{"compound": "NdRh3C", "space_group": "Pm-3m", "method": "r2SCAN + SOC", "remark": "The undoped crystal's own electrons and holes change the coefficient by 10 μV/K or more up to 10²¹ per cm³ at 300 K, up to 10²¹ at 600 K and up to 10²¹ at 900 K, and the second set's often at heavier doping and lower temperature too. Those values, of which some even have their sign reversed, hang on the overlap, and on giving electrons and holes the same relaxation time. r2SCAN can close a real gap. In the DFT code and without spin-orbit coupling, HSE06 gives these bands no gap", "intrinsic carrier concentration ni at T = 300 K [cm⁻³]": 1.3e+21, "intrinsic carrier concentration ni at T = 600 K [cm⁻³]": 1.3e+21, "intrinsic carrier concentration ni at T = 900 K [cm⁻³]": 1.4e+21}
{"compound": "monoclinic NdNbO4", "system": "holes in the valence band", "method": "r2SCAN + SOC", "Seebeck coefficient S at T = 900 K and doping concentration 1e+18 cm⁻³ [μV/K]": 820, "Seebeck coefficient S at T = 900 K and doping concentration 1e+19 cm⁻³ [μV/K]": 622, "Seebeck coefficient S at T = 900 K and doping concentration 1e+20 cm⁻³ [μV/K]": 424, "Seebeck coefficient S at T = 900 K and doping concentration 1e+21 cm⁻³ [μV/K]": 232}
{"compound": "RbGaSbH", "space_group": "P3m1", "method": "r2SCAN+rVV10", "Rb RMS displacement per axis at 0 K [Å]": 0.055, "Ga RMS displacement per axis at 0 K [Å]": 0.047, "Sb RMS displacement per axis at 0 K [Å]": 0.042, "H RMS displacement per axis at 0 K [Å]": 0.141}
{"compound": "BaRh(BO3)2", "space_group": "R-3", "method": "r²SCAN", "remark": "without LO-TO splitting", "highest Γ-point phonon frequency [cm⁻¹]": 1242}
{"compound": "Li4Sr3Si2N6", "space_group": "C2/m", "method": "r²SCAN", "phonon free energy at 50 K [meV atom⁻¹]": 75, "phonon free energy at 100 K [meV atom⁻¹]": 73, "phonon free energy at 200 K [meV atom⁻¹]": 65, "phonon free energy at 298 K [meV atom⁻¹]": 51, "phonon free energy at 600 K [meV atom⁻¹]": -29, "phonon free energy at 1000 K [meV atom⁻¹]": -188}
{"compound": "SrZrN2", "space_group": "R-3m", "method": "r²SCAN", "percent change in lattice parameter a per 1% change in volume": 0.34, "Δc/c (%) per 1% ΔV/V": 0.32}
{"compound": "1T-TiSe2", "space_group": "P-3m1", "method": "HSE06 + SOC", "undoped electrical conductivity over relaxation time at 300 K [×10¹⁸ per Ω m s]": 24, "undoped electrical conductivity over relaxation time at 600 K [×10¹⁸ per Ω m s]": 28, "undoped electrical conductivity over relaxation time at 900 K [×10¹⁸ per Ω m s]": 34}
{"compound": "Tm6Zn23", "space_group": "Fm-3m", "method": "r²SCAN", "Tm RMS displacement per axis at 0 K [Å]": 0.034, "Zn RMS displacement per axis at 0 K [Å]": 0.045}
{"compound": "SrSn2Te3", "space_group": "P-3m1", "method": "HSE", "high-frequency dielectric constant ε∞": 14.3, "RI": 3.79, "Δn": 0.623, "normal-incidence reflectivity from ε∞": 0.339, "electronic polarizability [Å³ per formula unit]": 39.6}
{"compound": "SrCaF4", "space_group": "R-3m", "system": "T = 300 K", "method": "r²SCAN", "50% thermal conductivity accumulation frequency [cm⁻¹]": 76, "90% thermal conductivity accumulation frequency [cm⁻¹]": 244}
{"compound": "YO(NO3)", "space_group": "Pcca", "method": "r2SCAN+rVV10", "hull distance [meV atom⁻¹]": 0.0, "cohesive energy [eV atom⁻¹]": 5.32, "density [g/cm3]": 4.06}
{"compound": "HgCdTe2", "space_group": "I-42d", "method": "r2SCAN + SOC", "remark": "The undoped crystal's own electrons and holes change the coefficient by 10 μV/K or more up to 10¹⁸ per cm³ at 300 K, up to 10¹⁹ at 600 K and up to 10¹⁹ at 900 K, and the second set's often at heavier doping and lower temperature too. Those values, of which some even have their sign reversed, hang on the gap, and on giving electrons and holes the same relaxation time. r2SCAN usually makes a gap too narrow. HSE06 gives these bands a gap of 0.48 eV", "intrinsic Seebeck coefficient at 300 K with DOS scattering [μV/K]": -148, "intrinsic Seebeck coefficient at 600 K with DOS scattering [μV/K]": -73, "intrinsic Seebeck coefficient at 900 K with DOS scattering [μV/K]": -56}